Al$_{4}$NAs$_{3}$ [Amm2, no. 38] (+3% isotropic strain within the (010) plane) was studied in vdW-DF-cx (remark: doubtful: the average over energy may be far from the value at the Fermi level itself, and can even change the other way), where its density of states within about 0.2 eV of the Fermi level equals 0.126 states/eV per atom.
SrNi2Al9 [P6/mmm] was studied in WC, where its volume equals 17.5 Å³/atom.
Al$_{2}$Ru [I4/mmm, no. 139] was studied in r2SCAN meta-GGA, where its volume equals 13.7 Å³/atom.
Mo$_{2}$SSe$_{3}$ [P$\bar{3}$m1, no. 164] (using the Ti$_{2}$SSe$_{3}$ cell parameters) was studied in r2SCAN+rVV10, where its density of states within about 0.4 eV of the Fermi level equals 0.647 states/eV per atom.
Within PET-MAD-S 1.6+D3(BJ) (machine-learned potential), Zn$_{2}$CdMgS$_{4}$ [I$\bar{4}$2m, no. 121] is found to have a bulk modulus of 69 GPa.
Within rVV10, Sn$_{3}$TiSe$_{8}$ [P2/m, no. 10] (uniaxial strain ε = +1.2% along [100]) is found to have a lowest optical phonon at the zone centre (negative if imaginary) of -76.48 cm⁻¹.
MoW$_{3}$Se$_{4}$Te$_{4}$ [Pmm2, no. 25] was studied in DFT-LDA (remark: doubtful: it includes the strain energy of another functional's geometry), where its formation energy equals -0.38 eV/atom.
Within HSE06 hybrid DFT, hcp aluminum [P6$_{3}$/mmc, no. 194] (uniaxial strain ε = +0.8% along [0001]) (remark: without LO-TO splitting) is found to have a highest zone-center phonon of 300 cm-1.
Al$_{5}$P$_{2}$As$_{3}$ [I$\bar{4}$m2, no. 119] was studied in HSE06 hybrid DFT, where its theoretical band gap equals 2.12 eV.
Within HSE06 hybrid DFT, AlInN$_{2}$ [R$\bar{3}$m, no. 166] (under 2.5 GPa pressure) is found to have a theoretical band gap of 3.22 eV. Measurements on Al0.5In0.5N (alloy, wurtzite, P63mc) find an optical gap of 2.56 eV (film, sputtered on sapphire, degenerate n-type 10^20-10^21 cm-3, Burstein-Moss shifted).
Within GAM, YLuO$_{3}$ [P2/m, no. 10] is found to have a hole mass (harmonic mean over directions) of 0.899 m_e, a shear modulus (Hill average) of 34.46 GPa, a Young's modulus (Hill average) of 95.38 GPa, a highest zone-centre vibration of the computed cell of 574.5 cm⁻¹, a Poisson's ratio (Hill average) of 0.384 and a longitudinal speed of sound in a polycrystal of 4.936 km/s.
Pd$_{2}$ScY [Fm$\bar{3}$m, no. 225] (using the YScCu$_{2}$ cell parameters) was studied in r2SCAN meta-GGA, where its mean distance to the nearest neighbour equals 2.907 Å and its mean distance from the Pd site to its 8 nearest neighbours equals 2.907 Å.
Within DFT (PBEsol), BiAsO4 [I41/a] (-1.5% biaxial strain in the (110) plane, other dimensions held) is found to have a lowest optical phonon at the zone centre (negative if imaginary) of 85.21 cm⁻¹, a mean electronic relative permittivity of 5.498 and a long-wavelength refractive index (mean over directions) of 2.345. Measurements on unstrained BiAsO4 (tetrarooseveltite, scheelite type, I41/a) find a refractive index of 2.2 (at 589 nm, mean index).
AlZn$_{3}$Ca$_{2}$ [Cm, no. 8] was studied in PET-OMAD-S (machine-learned potential), where its volume equals 20.5 Å³/atom.
CdAu2Al [P4/mmm] was studied in PET-OMat-S (machine-learned potential), where its elastic constant C44 equals 18.88 GPa and its Poisson's ratio (Hill average) equals 0.431.
Within AM05, TiGe [P6$_{3}$/mmc, no. 194] (remark: without LO-TO splitting) is found to have a highest zone-center phonon of 323 cm-1.